r²SCAN+rVV10 predicts that the reaction O-H* + RuO4 → O-RuO3(OH)* at a full inhibitor layer of CF3COOH (bound by CF3COOH + OH* → C2O2F3* + H2O; 3.4 per nm²), less one molecule per cell, on amorphous SiO2 with 4.1 OH per nm² (1.45 nm² cell) (remark: one patch of a glass that a learned potential made; the slab has a lower form) has a d$_{short}$(H-O) of the reacting pairs at the TS of 1.08 Å, a longer reacting H-O distance at the transition state of 1.37 Å and a reacting Ru–O bond distance at the saddle point of 2.22 Å.